DFT results

reaction MoCp2Cl2* → MoCp2Cl* + Cl* on Mo(110) precovered with 3.4 C2H5 per nm², surface cell area 1.75 nm² by RPBE//rev-vdW-DF2 (remark: an adsorbed state may be short-lived; it may split as it lands) -> activation barrier relative to the adsorbed reactant 0.45 eV
Al(N(CH3)2)(CH3O)_ads → Al(CH3O)_ads + N(CH3)2_ads on Al-terminated D023-ZrAl3(110) by rev-vdW-DF2 (remark: this method missed its lab check) -> activation barrier relative to the adsorbed reactant 0.87 eV
elementary step *SiHCl2 → *SiCl2 + *H on the Ni/Si-terminated (010) facet of NiSi in the cell setting with b < a < c by optB88-vdW//rev-vdW-DF2 (remark: the same calculation in rev-vdW-DF2 missed its lab check) -> activation barrier relative to the adsorbed reactant 0.48 eV
reaction Rh(MeCp)(chd)* → Rh(cyclo[C(CH2)CHCHCHCH])(chd)* + H* on Rh(211) precovered with 7.9 O per nm², 1.78 nm² cell, chd: 1,3-cyclohexadiene by optB88-vdW//rev-vdW-DF2 (remark: the same calculation in rev-vdW-DF2 missed its lab check on clean surfaces' barriers; the layer rearranges into a higher form than its reference, and a lower one may exist; an adsorbate's ring lies on the surface, and has nearly left its metal) -> activation barrier relative to the adsorbed reactant 0.50 eV
elementary step Ir(CH2CHCH2)3* → Ir(CH2CHCH2)2* + CH2CHCH2* over Ir(111) in the presence of 3.7 preadsorbed NH species per nm², surface cell area 1.61 nm² by RPBE//rev-vdW-DF2 (remark: the layer rearranges into a lower form than its reference; counts from the reactant's rearranged layer; the top may be too high, as its layer is in a higher form than the reactant's; the search may have missed a lower arrangement of the layer; DFT didn't follow the whole path; the saddle is mainly another motion than the bond's breaking; the reactant is unbound in this method, so this means little) -> activation barrier relative to the adsorbed reactant 1.03 eV
reaction Ni(CH2CHCH2)(Cp)* → Ni(CH2CHCH2)* + (Cp)* on Al/Ni-terminated NiAl(110) precovered with 2.1 CH3CH(CH2)CH3 per nm², surface cell area 0.94 nm² by r2SCAN+rVV10//rev-vdW-DF2 (remark: the same calculation in rev-vdW-DF2 missed its lab check on clean surfaces' barriers; DFT didn't follow the whole path) -> activation barrier relative to the adsorbed reactant 0.93 eV, transition-state energy relative to the gas-phase reactant 0.09 eV
CH3CHCHC* → CH3CCHC* + H* step on a θ-CuAl2(101) slab with mixed Al/Cu termination by rev-vdW-DF2 (remark: this method missed its lab check; the surface itself rearranges) -> activation barrier relative to the adsorbed reactant 1.06 eV
CH3CH2CH2CH(ads) → CH3CH2CH2C(ads) + H(ads) on tetragonal MoSi2(110) (Mo/Si termination) by optB88-vdW//rev-vdW-DF2 (remark: the same calculation in rev-vdW-DF2 missed its lab check) -> activation barrier relative to the adsorbed reactant 0.24 eV
reaction HfCp(NH)Cl3* → HfCpCl3* + NH* on Hf/N-terminated HfN(100) by RPBE//rev-vdW-DF2 -> activation barrier relative to the adsorbed reactant 2.25 eV
HBr dissociation (HBr* → Br* + H*) on Al3Ta(110), Al terminated, at a Br precoverage of 7.2 per nm², surface cell area 1.4 nm² by RPBE//rev-vdW-DF2 (remark: the surface itself rearranges; the layer has a lower arrangement that the search missed; may include a further rebuilding of the surface; the saddle is mainly another motion than the bond's breaking) -> activation barrier relative to the adsorbed reactant 0.92 eV
Ru(acac)2(CO)2* → Ru(acac)(CO)2* + acac* (acac = acetylacetonate) on Ru(0001) with a preadsorbed O layer of 5.0 per nm², 1.59 nm² cell, acac: acetylacetonate by rev-vdW-DF2 (remark: this method missed its lab check on clean surfaces' barriers; a lower path may have been missed; DFT didn't follow the whole path) -> activation barrier relative to the adsorbed reactant 0.66 eV
reaction Al(CH3)2ClI* → Al(CH3)ClI* + CH3* on Al/Cu-terminated η2-CuAl(001) (axes b < c < a) by r2SCAN+rVV10//rev-vdW-DF2 (remark: the same calculation in rev-vdW-DF2 missed its lab check) -> activation barrier relative to the adsorbed reactant 0.90 eV